DFT results

When a sheet of SnSe2 is calculated with HSEsol, the electron affinity χ is 5.65 eV.